## Zn interstitial at the a-SiO$_{2}$/a-InGaZnO$_{4}$ interface, structural model 2, 3.9 Å into the amorphous SiO2 from interface 2, bonded to 3 O at charge +2, unbonded at charge 0
r2SCAN meta-GGA results
remark: one site in one model; shallow levels aren't counted; its depth differs with its charge
most stable charge state over the full E$_{F}$ range of the a-InGaZnO$_{4}$ bandgap: 2 e